DFT results

When LuSi on 3C-SiC(001) is calculated with DFT-r2SCAN, the energy per unit interface area is 2.07 J m-2. When a largely disordered BaMg electrode on HfO<sub>2</sub>, interfacial oxygen 4.5 nm⁻² is calculated with DFT-r2SCAN (remark: a learned potential made the glass), the separated-electrode WF is 2.795 eV. When the junction between InAs and In<sub>x</sub>Ga<sub>1−x</sub>P (x = 0.75) grown on InP(001) is calculated with HSE06 with spin–orbit coupling, the conduction-band offset (In<sub>0.75</sub>Ga<sub>0.25</sub>P minus InAs) is 0.519 eV, the valence-band offset (InAs minus In<sub>0.75</sub>Ga<sub>0.25</sub>P) is 0.500 eV, the calculated bandgap of InAs is 0.319 eV and the calculated bandgap of In<sub>0.75</sub>Ga<sub>0.25</sub>P is 1.337 eV. We ran r2SCAN+rVV10 on a film of CuAu-type NbIr(110) on tetragonal SrTiN<sub>2</sub>(001) (remark: this method failed a lab check: work of separation) and found that its W<sub>sep</sub> is 2.81 J m-2. We ran r2SCAN+rVV10 on a film of orthorhombic TiSi(001) on tetragonal InGaP<sub>2</sub>(100) [zincblende (110)] (remark: this method failed a lab check: work of separation) and found that its W<sub>sep</sub> is 1.46 J m-2. When the 4H-SiC/Ga<sub>0.8</sub>Sc<sub>0.2</sub>O<sub>1.5</sub> interface is calculated with r2SCAN with hybrid band edges (remark: a learned potential made the glass), the valence-band offset (4H-SiC minus Ga<sub>0.8</sub>Sc<sub>0.2</sub>O<sub>1.5</sub>) is 2.62 eV. When Fd-3m La2Zr2O7(110) on Fm-3m Ir(110) is calculated with r2SCAN+rVV10 (remark: an idealized interface; this method failed its lab check), the inverse interface capacitance with both electronic and lattice screening is 2.5 m²/F and the relaxed-ion EOT penalty is 0.9 angstrom. We ran r2SCAN+rVV10 on F-43m BAs(110) on Pa-3 PtAs2(110) and found that its W<sub>sep</sub> is 1.83 J m-2, its shortest interatomic distance across the interface is 2.08 angstrom and its interfacial dipole is 0.38 eV. When Sc3Si5 on Ge(110) is calculated with DFT-r2SCAN, the energy per unit interface area is 0.09 J m-2. We ran a dielectric-dependent hybrid with spin–orbit coupling on the junction between NaTaO<sub>3</sub> and Ba<sub>x</sub>Pb<sub>1−x</sub>TiO<sub>3</sub> (x = 0.5) grown on NaTaO<sub>3</sub>(001) and found that its valence-band offset (NaTaO<sub>3</sub> minus Ba<sub>0.5</sub>Pb<sub>0.5</sub>TiO<sub>3</sub>) is -1.463 eV, its calculated bandgap of NaTaO<sub>3</sub> is 4.481 eV and its calculated bandgap of Ba<sub>0.5</sub>Pb<sub>0.5</sub>TiO<sub>3</sub> is 2.417 eV. We ran dielectric-dependent PBE0 on the 4H-SiC/Ga<sub>0.8</sub>Sr<sub>0.2</sub>O<sub>1.4</sub> interface (remark: a learned potential made the glass) and found that its calculated insulator band gap is 5.156 eV. When the junction between InAs and Al<sub>0.625</sub>Ga<sub>0.375</sub>As<sub>0.3125</sub>Sb<sub>0.6875</sub> grown on Al<sub>0.125</sub>Ga<sub>0.875</sub>Sb(001) is calculated with HSE06 with spin–orbit coupling, the conduction-band offset (Al<sub>0.625</sub>Ga<sub>0.375</sub>As<sub>0.3125</sub>Sb<sub>0.6875</sub> minus InAs) is 1.201 eV, the valence-band offset (InAs minus Al<sub>0.625</sub>Ga<sub>0.375</sub>As<sub>0.3125</sub>Sb<sub>0.6875</sub>) is -0.246 eV, the calculated bandgap of InAs is 0.251 eV and the calculated bandgap of Al<sub>0.625</sub>Ga<sub>0.375</sub>As<sub>0.3125</sub>Sb<sub>0.6875</sub> is 1.206 eV. We ran r2SCAN+rVV10 with HSE06 band edges on Pu2C3-type Y<sub>2</sub>C<sub>3</sub>(100) deposited on tetragonal K<sub>2</sub>HgO<sub>2</sub>(001) (remark: this method failed a lab check: a barrier's change between two metals on one substrate) and found that its φ<sub>Bn</sub> is 0.64 eV and its φ<sub>Bp</sub> is 2.65 eV. When a film of cubic InSb(110) on tetragonal HgCdTe<sub>2</sub>(100) [zincblende (110)], lattice match 4 is calculated with r2SCAN+rVV10, the W<sub>sep</sub> is 0.44 J m-2, the shortest interatomic distance across the interface is 2.65 angstrom and the interfacial dipole is -0.15 eV. We ran DFT-r2SCAN on interstitial O at the TiSi(010)/Si(110) interface (0.8×10¹⁴ per cm²) (remark: a nearly equal site gives another shift; the contact is strongly strained; an idealized interface; this method failed its lab check) and found that its E<sub>seg</sub> (from bulk Si) is -0.41 eV and its energy of segregation to the interface from within TiSi is -1.72 eV. We ran r2SCAN with HSE06 band edges on a NiSi/Si(110) Schottky contact, with Mg segregated at the interface (remark: this method failed its lab check) and found that its φ<sub>Bn</sub> is 0.49 eV and its φ<sub>Bp</sub> is 0.63 eV.